Simulation summary

Calculations on the (001) face of LaRhGe (C2/m, no. 12) (20.7 Å thick film) with optPBE-vdW yield a work function Φ of 2.87 eV.

Calculations on the (100) face of ZrGa$_2$Al (I-4m2, no. 119) (3.9 Å thick film) with MS-B86bl yield a work function Φ of 4.08 eV.

Calculations on the (10-10) surface of Y3IrAu2In3 (P-62m) (13.2 Å film) with PBEsol yield a work function Φ of 3.52 eV.

Calculations on a slab model of the (001) surface of AuCuIn (thickness: approx. 14 Å, indexing: ordered cell, substitution: Sn for outermost In) with HSE06 (remark: doubtful) yield a work function Φ of 4.48 eV.

Calculations on the (110) surface of Zr4TiC5 (I4/mmm) (6.9 Å film) with HSE06 yield a work function Φ of 3.83 eV.

With r2SCAN+rVV10, we obtain for the (10-11) face of Co$_3$Al$_4$ (R-3m, no. 166) (10.2 Å thick film) a work function Φ of 4.14 eV.

Calculations on the (101) face of Zr$_4$CoGa (P4/mcc, no. 124) (8.3 Å thick film) with HSE06 yield a work function Φ of 3.58 eV.

Calculations on the (110) face of TaMo (I4/mmm, no. 139) (4.8 Å thick film) with r²SCAN yield a work function Φ of 3.65 eV.

With optB88-vdW, we obtain for the (101) face of Ca$_5$Mg$_4$Y (P4/mmm, no. 123) (15.2 Å thick film) a work function Φ of 2.13 eV.

Calculations on the (110) surface of HfTiMoNi (F-43m) (4.4 Å film) with mBEEF yield a work function Φ of 4.04 eV.

With r²SCAN, we obtain for the (101) face of Hf$_5$MnSb$_2$ (I4/mcm, no. 140) (7.3 Å thick film) (remark: doubtful) a work function Φ of 3.64 eV.

Calculations on a sheet of CuAs2Se (P3m1) (2 layers) with HSE06+D3(BJ) (remark: doubtful) yield a work function Φ of 4.36 eV.

Calculations on the (0001) face of MoPt$_3$Ni$_3$ (P6$_3$/m, no. 176) (4.3 Å thick film) with PBEsol yield a work function Φ of 5.32 eV.

Calculations on the (100) face of orthorhombic WP$_2$ (9.5 Å thick film) with r2SCAN+SOC yield a work function Φ of 4.83 eV.

With HSE06, we obtain for the (001) face of Nb$_{11}$W (Immm, no. 71) (9.8 Å thick film) a work function Φ of 3.53 eV.

With r²SCAN, we obtain for the (11-20) face of Ti$_4$CrAlN$_2$ (P-6m2, no. 187) (4.4 Å thick film) a work function Φ of 3.49 eV.

With optPBE-vdW, we obtain for the (10-10) surface of Au2Cu3In (P-62m) (12.7 Å film) a work function Φ of 4.99 eV.

Calculations on a sheet of SnTiNb2S8 (C2) (2 layers) with r2SCAN+SOC yield a work function Φ of 5.62 eV.

With HSE06, we obtain for the (001) face of Rh$_8$Ni (I4/mmm, no. 139) (5.6 Å thick film) a work function Φ of 4.97 eV.

With PBEsol, we obtain for the (100) face of MnPdNiGa (I-4m2, no. 119) (7.6 Å thick film) a work function Φ of 4.50 eV.

Calculations on the (001) face of Co$_2$Pd$_3$Ni$_4$ (C2/m, no. 12) (11.0 Å thick film) with PBEsol yield a work function Φ of 4.99 eV.

With r²SCAN, we obtain for the (110) face of RuRhAlSi (F-43m, no. 216) (4.2 Å thick film) a work function Φ of 4.82 eV.

Calculations on a (010) film of IrRh2In3 (about 13 Å thick ({110} on the underlying cubic axes), with Ga for the outermost In) with HSE06 yield a work function Φ of 4.67 eV.

Calculations on a slab model of the (11-20) surface of Sc$_4$InAl (t ≈ 7 Å, outermost Al atoms replaced with Cd) with HSE06 (remark: doubtful: this k-mesh is coarse for a metal) yield a work function Φ of 3.93 eV.

With vdW-DF, we obtain for the (110) face of K$_2$RuBr$_6$ (C2/m, no. 12) (11.7 Å thick film) a work function Φ of 5.68 eV.

Calculations on the (100) face of Ti$_2$PtNi$_2$ (P4/mbm, no. 127) (6.7 Å thick film) with PBEsol yield a work function Φ of 3.91 eV.

Calculations on a 2D slab of NbWSSe$_3$ (Pmn2$_1$, no. 31) (2 ML) with HSE06+D3(BJ) (remark: doubtful) yield a work function Φ of 5.71 eV.

With r²SCAN, we obtain for the (110) face of CsVSe$_3$ (C222$_1$, no. 20) (12.9 Å thick film) a work function Φ of 3.95 eV.

Calculations on the (110) face of Y$_4$HfN$_5$ (I4/m, no. 87) (21.3 Å thick film) with r²SCAN yield a work function Φ of 1.83 eV.

Calculations on the (100) surface of Ni7Al (I4/mmm) (3.5 Å film) with HSE06 (remark: doubtful: the cells may be in different spin or electronic states, so their differences needn't come from the stated change) yield a work function Φ of 4.58 eV.

With HISS, we obtain for the (11-20) face of RuCo$_3$ (P-6m2, no. 187) (7.7 Å thick film) (remark: doubtful) a work function Φ of 4.20 eV.

Calculations on the (100) surface of Pd4Au2Cu5 (C2/m) (6.4 Å film) with optB88-vdW (remark: doubtful) yield a work function Φ of 4.98 eV.